DFT (PBEsol) run on CsCrTe₂ (#160), +0.5% equibiaxial strain in (0001) finished: net magnetic moment μ = 0.75 μ_B/atom
HSE12s run on NbCrSe₅ (#11) finished: net magnetic moment μ = 0.43 μ_B/atom
LDA+SOC run on USbBi (#129), +3.6% (001) biaxial strain, out-of-plane dimension fixed finished: net magnetic moment μ = 0.00 μ_B/atom
PBEsol+SOC run on Mn₆ZnGe (#187) finished: net magnetic moment μ = 2.39 μ_B/atom
hybrid DFT (HSE06) run on TiNbMo₂O₆ (#146), at the lattice parameters of TiVMo₂O₆ finished: net magnetic moment μ = 0.30 μ_B/atom
DFT (LDA) run on Ag2MoBr6 (R-3) finished: net magnetic moment μ = 0.22 μ_B/atom
DFT (r2SCAN) run on TaRuCoAl (Pmmm) finished: net magnetic moment μ = 0.25 μ_B/atom
PBEsol+SOC run on CuAl2O4 (P-42m) finished: net magnetic moment μ = 0.14 μ_B/atom
vdW-DF2 run on Y₃Mn₄Ge₄ (#71) finished: net magnetic moment μ = 0.99 μ_B/atom
DFT (r2SCAN) run on Co₇Ge (#225) finished: net magnetic moment μ = 1.48 μ_B/atom
DFT (r2SCAN) run on RuAgCo (#156), at the lattice parameters of RuIrCo finished: net magnetic moment μ = 0.57 μ_B/atom
LAK run on Mn₂NiMg₃ (#123) finished: net magnetic moment μ = 1.34 μ_B/atom
DFT (r2SCAN) run on Sc₄RuCo (#123) finished: net magnetic moment μ = 0.16 μ_B/atom
r2SCAN+rVV10 run on MnFe₈Pt₂Pd (#38) (remark: not the ground state) finished: net magnetic moment μ = 2.41 μ_B/atom
r2SCAN+rVV10 run on RhNi₃Cu₄ (#139) finished: net magnetic moment μ = 0.27 μ_B/atom
mBEEF run on HoSb₂O₄I (#123) finished: net magnetic moment μ = 0.50 μ_B/atom
hybrid DFT (HSE06) run on VPd₆In (#123) finished: net magnetic moment μ = 0.13 μ_B/atom
HSEsol run on MnBO₃ (#167) finished: net magnetic moment μ = 0.80 μ_B/atom
DFT (r2SCAN) run on CoPt₂ (#141), AFM stacking of FM (110) layers finished: net magnetic moment μ = 0.00 μ_B/atom
rVV10 run on HfVPtS6 (Cm) finished: net magnetic moment μ = 0.11 μ_B/atom
DFT (r2SCAN) run on Nb₃CrN₄ (#166) (remark: doubtful) finished: net magnetic moment μ = 0.32 μ_B/atom
DFT (PBEsol) run on Mn₅Ir₄ (#139), P = 12 GPa (remark: not the ground state) finished: net magnetic moment μ = 0.13 μ_B/atom
DFT (r2SCAN) run on PuRu2Si2 (Fmmm), +1.2% biaxial strain in the (001) plane (remark: not the ground state) finished: net magnetic moment μ = 0.00 μ_B/atom
DFT (LDA) run on ScCo₂Sn (#123), ordering with P4/mmm symmetry, 67% of pairs unlike finished: net magnetic moment μ = 0.11 μ_B/atom; vs expt.: ScCo2Sn (Fm-3m): saturation moment per atom 0.255 μB (at 4.2 or 5 K)
DFT (r2SCAN) run on Pd₄Ni₅ (#87) finished: net magnetic moment μ = 0.61 μ_B/atom
HSEsol run on Fe₃CoPd₂Ni₆ (#99), +0.5% equibiaxial strain in (110) finished: net magnetic moment μ = 1.45 μ_B/atom
BEEF-vdW run on Fe2Pt2Ni3 (Cmmm), +1% uniaxial strain along [100], other dimensions held finished: net magnetic moment μ = 1.14 μ_B/atom
DFT (PBEsol) run on HoBi₂O₄Cl (#123) finished: net magnetic moment μ = 0.50 μ_B/atom
DFT (r2SCAN) run on paramontroseite VO₂, under uniaxial strain of +2% in the [001] direction, other dimensions fixed finished: net magnetic moment μ = 0.33 μ_B/atom
hybrid DFT (HSE06) run on Fe₂Ir₂Co₂GaSi (#115) finished: net magnetic moment μ = 1.36 μ_B/atom
hybrid DFT (HSE06) run on KCoF₃ (#123), under uniaxial strain of +1.5% in the [001] direction, other dimensions fixed finished: net magnetic moment μ = 0.00 μ_B/atom
DFT (LDA) run on NiPt2Cu3 (Pmmm) finished: net magnetic moment μ = 0.14 μ_B/atom